Simulation summary

| Formula | Space group | System | Functional | Remark | Result |
|---|---|---|---|---|---|
| lanthanum nickel bismuth antimonide La₂Ni₄BiSb₃ | No. 115 | - | r2SCAN | - | D(E_F) 0.46 per eV per atom |
| Mg₂Ir intermetallic | No. 140 | - | r2SCAN | - | atomic volume 18.6 Å3/atom |
| AcFeTh2N5 | I4/mcm | - | HSE06 | - | calculated min. direct gap 0.89 eV |
| Y₃Ni₇Cu₂ intermetallic | No. 166 | - | r2SCAN | - | ΔE_f -0.34 eV per atom |
| Cs₂Al₂O(AsO₄)₂ | No. 2 | - | r2SCAN | - | average net Bader charge per Cs atom 0.90 e; average net Bader charge per Al atom 2.58 e; average net Bader charge per As atom 2.85 e; average net Bader charge per O atom -1.41 e |
| potassium terbium tin chloride KTbSnCl₆ | No. 163 | - | r2SCAN+rVV10 | 4f levels left out | E_above_hull 49 meV atom⁻¹; mass density 3.11 g/cc; ΔH_f (incl. SOC) -2.102 eV per atom |
| Sn3AsTeS | P21/m | 119Sn Mössbauer spectrum | r2SCAN+rVV10 | - | mean isomer shift δ with respect to CaSnO₃ or SnO₂ 3.07 mm/s |
| scandium vanadium iron boride Sc₂VFe₅B₂ | No. 127 | - | r2SCAN | - | abs(C_Q) for V 2.96 MHz; frequency of the uppermost V NQR line 0.634 MHz; electric field gradient V_zz at B 0.13 ×10²¹ V/m²; electric field gradient asymmetry η at the boron nucleus 0.85; abs(C_Q) for B 0.125 MHz; frequency of the uppermost B NQR line 0.070 MHz |